DFT results

| Formula | Symmetry | Theory | Atomic volume [Å3/atom] |
|---|---|---|---|
| K3Nb3O14V2 | P-3m1 | r²SCAN+rVV10 | 14.8 |
| barium monoxide (BaO) | I41md | r²SCANh | 20.2 |